DFT results

Formula & Case & Functional & Remark & Zn 2p core-level binding energy shift relative to the Zn average in the defect-free film [eV] \\
\hline
a-InGaZnO4 (cooling rate 3 K/ps) & Zn atom (neighbours O at 1.89, 2.00 and 2.07 Å; H at 1.56 Å; nearest metal Zn at 2.71 Å; 1.56 Å from the defect) at an O vacancy holding one H (charge -1; as H on metal; the missing O was bonded to 2 In and 1 Zn; nearest metals In at 1.8 Å, In at 1.9 Å, Zn at 2.2 Å, Ga at 3.3 Å and Zn at 3.5 Å) & LAK ΔSCF on r²SCAN geometries & not checked against measurements; a learned potential made the glass; it may ionize in a larger cell; metals trap two of the electrons, and in HSE06 such forms are almost never as stable as charge +1; without the cell's charged background, about 0.2 eV higher per unit of positive charge & 0.05 \\
amorphous Ga-Zn-O with Ga:Zn = 1:1 & Zn atom (with a share of the trapped electrons; neighbours O at 1.95, 1.98 and 2.08 Å; nearest metal Ga at 2.37 Å; 4.7 Å from the defect) at an O vacancy holding one H (charge -1; as H on metal; the missing O was bonded to 1 Ga and 2 Zn; nearest metals Zn at 1.5 Å, Zn at 2.1 Å, Ga at 2.7 Å, Ga at 2.9 Å and Ga at 3.4 Å) & HSE06 ΔSCF on r²SCAN geometries & not checked against measurements; a learned potential made the glass; metals trap two of the electrons; without the cell's charged background, about 0.2 eV higher per unit of positive charge & -0.68 \\